Computed values

According to r2SCAN+rVV10, a freestanding ZrO2 membrane with (100) faces and 6 cation layers, derived from the monoclinic P21/c polymorph (bare slab subjected to a biaxial strain of +1.5%) (remark: the same calculation in HSE06 missed its lab check; the k-mesh can miss a band edge) has an average bulk-referenced IP of the two surfaces of 7.83 eV. According to HSE06-D3(BJ)//r2SCAN+rVV10 with a ωB97M-V cluster correction, the reaction SiCl3* + H* → SiCl2* + HCl(g) (elimination from an adsorbed fragment; the group's Cl leaves with the other site's H, and its Si atom bonds to that site) at two bonded surface atoms (Si-SiCl3 and Si-H) on otherwise H-covered Si(110) (1.25 nm² cell) (remark: not checked against measurements) has an E(separated products) − E(initial state) of 2.64 eV, a reaction energy (to the adsorbed products, before desorption) of 2.48 eV and a desorption energy of the gas-phase product of 0.16 eV. According to rev-vdW-DF2, H2 adsorbed on Ru(0001) precovered with 2.0 tmm per nm² (1.02 nm² cell, tmm: trimethylenemethane) (remark: this method missed its lab check on clean surfaces; it may split as it lands) has an E_ads − E_ads(clean surface), positive if weaker of 0.10 eV. At the RPBE//rev-vdW-DF2 level, the dissociation of adsorbed SiHCl3 into adsorbed SiHCl2 and Cl on Rh(211) (remark: not checked against measurements) shows a ΔEr (each adsorbed species calculated separately) of -1.77 eV. According to HSE06 on r2SCAN geometries, a Zn atom (bonded to 4 O; 3.22 Å from the defect) at an O vacancy (charge +2; the missing O was bonded to 4 Zn; nearest metals Zn at 1.9 Å, Zn at 2.0 Å, Zn at 2.1 Å, Zn at 2.5 Å and Zn at 2.9 Å) in amorphous indium zinc oxide with an atomic In:Zn ratio of 1:5 (remark: such values missed their lab check; a learned potential made the glass) has a ⁶⁷Zn quadrupolar coupling constant C_Q of -17.0 MHz. According to r2SCAN + Boltzmann transport with electron-phonon scattering, L12 LuPd3 (remark: this method missed its lab check on Hall coefficients for a constant mean free path) has an ordinary Hall coefficient R0 in the weak-field limit at 295 K (negative for electron-like carriers) of 0.810 ×10⁻¹⁰ m³/C and a μ_Hall (T = 295 K, e-ph scattering only) of 8.9 cm² V⁻¹ s⁻¹. At the r2SCAN+rVV10 level, La in place of Ga at the 180° domain wall on (21-30) in wurtzite GaN (an IDB* with a kink every 2½ cells, whose step moves those kinks, charge 0, one defect per 87 Å² of wall) (remark: not checked against measurements) shows a defect binding energy at the domain wall, where positive values favor binding of 0.175 eV and an absolute energy difference between the two domains of 0.000 eV. At the DFT (r2SCAN) level, an O atom (bonded to 2 In and 2 Ga at 1.90 to 2.33 Å) in non-crystalline In–Ga–Zn oxide with [In]:[Ga]:[Zn] = 4:1:1 (defect-free, melt-quenched sample 4) (remark: such values missed their lab check; a learned potential made the glass) shows a ¹⁷O C_Q of -2.36 MHz and an EFG asymmetry parameter η of 0.68. According to ωB97M-V without VV10//ωB97X-D3(BJ), gaseous Si(NMe2)2(OMe) (name: bis(dimethylamido)(methoxo)silicon) (remark: not checked against measurements) has an orientationally averaged static electronic polarizability of 17.6 Å³. At the scalar-relativistic PBE0 level, a neutral V atom interacting with a neutral La atom in vacuum (CM-frame energies, classical scattering off the repulsive wall of the lowest electronic state found) (remark: not checked against measurements) shows a momentum-transfer cross section at 100 eV of 4.32 Å², a momentum-transfer cross section at 300 eV of 2.74 Å², a momentum-transfer cross section at 1000 eV of 1.47 Å² and a momentum-transfer cross section at 3000 eV of 0.772 Å². At the r2SCAN+rVV10 level, a capacitor stack at 0 V (film: wurtzite Al0.86Sc0.14N (0001), both electrodes: Ru (0001)) (8 cation monolayers, zigzag-chain minority-cation order, hcp Ru epitaxially strained to the film, abrupt interfaces, single-domain state) (remark: not checked against measurements) shows an E⊥ in the film (normal to the film plane, negative if opposing P) of 1.9 MV/cm. At the DFT (r2SCAN) level, polar o-HfO2 with 12.5% of the cations replaced by In and 3.12% of the O sites left vacant as compensation (no applied stress, one SQS realization with cell contents Hf28In4O62) (remark: not checked against measurements) shows a BH of 203 GPa and a G_VRH of 99 GPa.